DFT results

Task: estimate the r2SCAN+SOC result for AlZnAuTi [#216].
Answer: formation energy from the elements -0.31 eV per atom